* ZrSe2S (P21/m): r2SCAN+rVV10 hole density of states mass 1.3 m_e, effective density of valence states at 300 K 3.7e+19 per cm³, distance to the next valence band 0.19 eV
* Mn3Sb4N4H10O2S8 (P-1): r2SCAN+rVV10 hole density of states mass 12 m_e, effective density of valence states at 300 K 1e+21 per cm³, distance to the next valence band of its spin 0.06 eV